Computed values

We ran AM05 on TiVNb2O8 (Immm) and found that its electronic DOS in a window of about ±0.4 eV centered on the Fermi energy is 0.481 states/eV per atom, its spin polarization near the Fermi level is 50.15 % and its largest local spin magnetic moment μ_spin is 1.488 μ_B.